First-principles data

bare W(110), reaction F* + H* → HF (ligand's removal by adsorbed hydrogen; following HF → F* + H*), 1.13 nm² cell by RPBE//r2SCAN+rVV10 (remark: not checked against measurements) → reaction energy with products at infinite separation 1.43 eV, surface reaction energy excluding product desorption 1.42 eV, energy of desorption of the gaseous product 0.01 eV
cyclo[CCHCHCHCH]* → cyclo[CCCHCHCH]* + H* step on D0₂₃-ZrAl3(110) (Al termination) by optB88-vdW//rev-vdW-DF2 (remark: not checked against measurements) → reaction energy for separately adsorbed reactants and products 0.04 eV
the aqueous oxidation of the Ge-Ge bond of Ge(OH)2-Ge on an edge of a ten-atom cage cut from germanium and capped with H, as on a (100) face (a cluster model of germanium) by peracetic acid, 3 further explicit waters, etchant at 1 mol/L, multistep oxidation by ωB97M-V/C-PCM//B3LYP-D4 (remark: this method missed its lab check; probably too high, as this functional overestimates saddles with a long O-O bond) → Gibbs energy of the third transition state relative to the separated reactants (2 Ge-O bonds form, Ge-Ge breaks and O-O breaks, 25 °C) 114.0 kJ/mol
amorphous In-Ga-Zn oxide (In:Ga:Zn = 1:4:1), O atom (of a hydroxyl; neighbours Ga at 2.03 Å (which has 5 O), Ga at 2.06 Å (5 O), In at 2.49 Å (5 O); H at 0.983 Å; 0.98 Å from the defect) at interstitial H (charge -1; as a hydroxyl; nearest metals Ga at 2.4 Å, Ga at 2.5 Å, Ga at 2.6 Å, Ga at 3.0 Å and In at 3.1 Å) by r2SCAN (remark: not checked against measurements; a learned potential made the glass; metals trap two of the electrons, and in HSE06 such forms are almost never as stable as charge +1; without the cell's charged background, about 0.2 eV higher per unit of positive charge; with the core hole its sign may differ) → ΔE_B(O 1s, initial state) with respect to the pristine-film O average 0.85 eV, initial-state ΔBE(O 1s) vs. the same atom without the defect 1.11 eV
molybdenum disilicide (space group #139), (001) cleavage through a layer of substitutional Fe on Mo sites, C11b structure, Fe sheet of 2.44 nm⁻² or 1 per 4 primitive surface cells, uncharged cell, fracture plane between atomic layers spaced 1.33 Å, Si outermost on each face by PBEsol on rescaled r2SCAN geometries (remark: not checked against measurements) → change in relaxed work of separation per Fe atom (bulk-to-surface segregation energy, negative if embrittling) -1.19 eV, change in relaxed work of separation ΔW_sep/W_sep,0 relative to the pure crystal -8.9 %, relaxed work of separation W_sep (both surfaces combined) 4.81 J/m^2
loss of one H atom from adsorbed CH3CHCH2N(CH3)CH3 to the surface, forming CH3CHCHN(CH3)CH3* and H*, on Al-terminated Ni2Al3(10-11) by optB88-vdW//rev-vdW-DF2 (remark: the same calculation in rev-vdW-DF2 missed its lab check) → reaction barrier measured from the adsorbed reactant 1.36 eV
amorphous In-Ga-Zn oxide (In:Ga:Zn = 4:1:1), O atom (bonded to 4 In; to 3 In without the defect; 3.37 Å from the defect) at interstitial H (charge -1; as a hydroxyl; nearest metals In at 2.5 Å, In at 2.7 Å, In at 2.8 Å, In at 3.2 Å and In at 3.3 Å) by r2SCAN (remark: such values missed their lab check; a learned potential made the glass; metals trap two of the electrons, and in HSE06 such forms are almost never as stable as charge +1; includes a lasting rearrangement of the glass; the sign means little, as η is near 1) → ¹⁷O C_Q 2.22 MHz, asymmetry parameter of the nuclear quadrupole interaction 0.95
K interstitial in a-HfSiO4, Fermi energy at midgap by DD-PBE0 on r2SCAN geometries (remark: not checked against measurements; a learned potential made the glass) → lowest-energy charge state 1 e